Computed values

| compound | case | method | remark | initial-state Ga 1s binding-energy shift (relative to its element's mean in the defect-free film) [eV] | initial-state Ga 1s binding-energy shift (relative to the same atom without the defect) [eV] |
|---|---|---|---|---|---|
| a-Ga-Zn-O (cation ratio Ga:Zn = 2:1) | Ga atom (bonded to 4 O; 3.41 Å from the defect) at interstitial H (charge -1; as H on metal; nearest metals Ga at 1.6 Å, Ga at 3.3 Å, Ga at 3.4 Å, Ga at 3.5 Å and Ga at 3.5 Å) | DFT-r2SCAN | not checked against measurements; a learned potential made the glass; usually not the lowest form at this charge; without the cell's charged background, about 0.2 eV higher per unit of positive charge; with the core hole its sign may differ | 0.04 | -0.18 |
| a-Ga-Zn-O (cation ratio Ga:Zn = 5:1) | Ga atom (bonded to 4 O; 3.17 Å from the defect) at an O vacancy holding one H (charge -1; as H on metal; the missing O was bonded to 3 Ga; nearest metals Ga at 1.9 Å, Ga at 2.0 Å, Ga at 2.5 Å, Ga at 2.9 Å and Zn at 3.0 Å) | DFT-r2SCAN | not checked against measurements; a learned potential made the glass; metals trap two of the electrons; includes a lasting rearrangement of the glass; without the cell's charged background, about 0.2 eV higher per unit of positive charge; with the core hole its sign may differ | -0.50 | -0.32 |
| amorphous phase of In-Ga-Zn-O with 1:4:1 cation stoichiometry | Ga atom (bonded to 4 O; 2.47 Å from the defect) at an O vacancy (charge +2; the missing O was bonded to 1 In and 2 Ga; nearest metals In at 1.8 Å, Ga at 2.2 Å, Ga at 2.5 Å, In at 3.2 Å and Ga at 3.5 Å) | DFT-r2SCAN | not checked against measurements; a learned potential made the glass; includes a lasting rearrangement of the glass; without the cell's charged background, about 0.2 eV higher per unit of positive charge; with the core hole its sign may differ | 0.41 | 0.49 |
| a-In-Ga-O (cation ratio In:Ga = 1:2) | Ga atom (bonded to 5 O; to 4 O without the defect; 2.13 Å from the defect) at an O vacancy holding one H (charge -1; as H on metal; the missing O was bonded to 3 Ga; nearest metals Ga at 1.9 Å, Ga at 2.1 Å, Ga at 2.4 Å, Ga at 2.7 Å and Ga at 3.4 Å) | DFT-r2SCAN | not checked against measurements; a learned potential made the glass; it may ionize in a larger cell; metals trap two of the electrons, and in HSE06 such forms are almost never as stable as charge +1; without the cell's charged background, about 0.2 eV higher per unit of positive charge; with the core hole its sign may differ | 0.27 | 0.07 |
| a-In-Ga-O (cation ratio In:Ga = 1:5) | Ga atom (bonded to 4 O; 3.05 Å from the defect) at an O vacancy (charge +2; the missing O was bonded to 1 In and 2 Ga; nearest metals Ga at 2.1 Å, In at 2.3 Å, Ga at 3.1 Å, Ga at 3.5 Å and In at 3.6 Å) | DFT-r2SCAN | not checked against measurements; a learned potential made the glass; without the cell's charged background, about 0.2 eV higher per unit of positive charge; with the core hole its sign may differ | 0.56 | 0.70 |
| amorphous Ga2O3 | Ga atom (bonded to 4 O; 3.64 Å from the defect) at an O vacancy holding one H (charge +1; as H on metal; the missing O was bonded to 3 Ga; nearest metals Ga at 1.9 Å, Ga at 2.2 Å, Ga at 2.2 Å, Ga at 3.2 Å and Ga at 3.4 Å) | DFT-r2SCAN | not checked against measurements; a learned potential made the glass; without the cell's charged background, about 0.2 eV higher per unit of positive charge; with the core hole its sign may differ | -0.15 | 0.08 |